crystal, space group, system, theory, wavenumber of the lowest-lying optical phonon at the Brillouin zone centre (negative if imaginary) [cm⁻¹]
GeSi3, P-6m2, under biaxial strain of +0.75% in the (11-20) plane, PET-OMAD-S (machine-learned potential), 61.43